Calculated properties

Within r2SCAN, a $\mathrm{Be_{Ta}}$ center in TaN [P$\bar{6}$m2] (remark: not checked against measurements) is found to have a solution energy of Be relative to bulk Be and bulk Ta of 3.69 eV.
Within RPBE on rescaled r²SCAN geometries, one C atom captured by the Zr monovacancy in ZrB$_2$ [P6/mmm] (C coordinated to 3 B, host B displaced off-site, vacancy formation energy included, C referenced to diamond and removed Zr to elemental Zr) (remark: not checked against measurements) is found to have a solution energy E$_{sol}$ excluding zero-point energy of 8.19 eV.
Within RPBE on rescaled r²SCAN geometries, one Ar atom captured by the Co monovacancy in CoSi$_2$ [Fm$\bar{3}$m] (8 Si neighboring Ar, counting the cost of forming the Co vacancy, chemical potentials from gas-phase Ar and elemental Co) (remark: not checked against measurements) is found to have a solution energy E$_{sol}$ excluding zero-point energy of 8.14 eV and a solution energy including r2SCAN zero-point energy of 8.18 eV.
Within r2SCAN, interstitial B in Ta [Im-3m] (most stable site, B next to 6 Ta, B taken from α-rhombohedral B) (remark: this method missed its lab check on heats of solution) is found to have a solution energy E$_{sol}$ excluding zero-point energy of -0.08 eV.
Ru interstitial in a-CaMgSi$_2$O$_6$ (total charge +1, E$_F$ halfway between the band edges, sample mean over cells with the metal at each cell's lowest-energy site) was studied in r2SCAN (remark: not checked against measurements; a learned potential made the glass), where its solution energy with respect to elemental bulk Ru equals 3.60 eV and its solution energy (atomic Ru reference) equals -2.67 eV.
A $\mathrm{Be_{Al}}$ center in ScAl$_3$ [Pm$\bar{3}$m] was studied in r2SCAN (remark: not checked against measurements), where its solution energy of Be relative to bulk Be and bulk Al equals 0.72 eV.
Zr interstitial in a-Ru$_{70}$Ta$_{30}$ (geometry-optimized from the largest cavities, site average) was studied in PBEsol on r²SCAN geometries (remark: not checked against measurements; a learned potential made the glass), where its solution energy with respect to elemental bulk Zr equals -0.51 eV and its saddle-point energy of the lowest-barrier hop relative to bulk Zr equals 1.55 eV.
Within r2SCAN, a $\mathrm{Y_{Ti}}$ center in Ti$_3$SiC$_2$ [P6$_3$/mmc] (energetically preferred site among the inequivalent ones) (remark: not checked against measurements) is found to have a solution energy of Y relative to bulk Y and bulk Ti of 1.65 eV.
Mo interstitial in a-Ga$_2$O$_3$ (total charge +3, E$_F$ halfway between the band edges, sample mean over cells with the metal at each cell's lowest-energy site) was studied in PBEsol on r²SCAN geometries (remark: not checked against measurements; a learned potential made the glass; an electronic state is unsure; charge or spin leaves the guest in some cells; this method may prefer other sites), where its solution energy with respect to elemental bulk Mo equals -2.68 eV and its solution energy (atomic Mo reference) equals -9.80 eV.
Within PBEsol on r²SCAN geometries, Co interstitial in a-TeO$_2$ (q = 0, average of the lowest-energy sites of the cells) (remark: not checked against measurements; a learned potential made the glass) is found to have a solution energy with respect to elemental bulk Co of 0.74 eV and a solution energy (atomic Co reference) of -5.08 eV.
Within rev-vdW-DF2 on r²SCAN+rVV10 geometries, one CO molecule in amorphous GeS2 (at one cell's lowest site, centred 3.04 Å from the nearest atom of the undisturbed glass, closest contact O to S 3.13 Å) (remark: not checked against measurements; a learned potential made the glass) is found to have a gas insertion energy E$_{ins}$ (w.r.t. the free gas, negative for binding) of -0.12 eV.
A $\mathrm{Cr_{Si}}$ center in MoSi$_2$ [I4/mmm] was studied in optB86b-vdW on r²SCAN geometries (remark: not checked against measurements; may not be converged with the cell's size), where its solution energy of Cr relative to bulk Cr and bulk Si equals 2.43 eV.